DFT results

compound, space group, observed, theory, E_form [eV atom⁻¹]
Zr6MoZn, I4/mmm, -, DFT-r2SCAN, -0.1
Cs6AtBr5, C2/m, -, r2SCAN+rVV10, -1.9
Ca(NH3)2Cl2, Imma, Ca(NH3)2Cl2 (phase not stated): formation enthalpy = -1022 kJ/mol (single crystal), r2SCAN+rVV10, -1.1
trigonal K4Pu2Br9 (potassium plutonium bromide), "P-3c1, no. 165", -, r2SCAN+U, -2.0